Computed values

We ran r2SCAN meta-GGA on ordered LaIn0.25Al0.75 (R-3m) and found that its ε2 at 3 eV excluding the intraband (Drude) term is 9.6 and its ε2 at 5 eV excluding the intraband (Drude) term is 5.0. We ran r2SCAN meta-GGA on Sr4PdSn (C2/c) and found that its formation energy is -0.52 eV per atom. When NiAsTe (Pmn2_1) is calculated with r2SCAN meta-GGA, the unscreened plasma frequency is 4.61 eV, the Fermi velocity vF (rms) is 5.35 ×10⁵ m/s, the product of resistivity and mean free path is 13.3 ×10⁻¹⁶ Ω m², the smallest principal plasma frequency is 4.16 eV, the maximum Drude plasma frequency is 4.86 eV and the resistivity × MFP along the best axis is 12.0 ×10⁻¹⁶ Ω m². When Ta2Nb5Pd (I4/mmm) is calculated with r2SCAN meta-GGA, the formation energy is -0.07 eV per atom.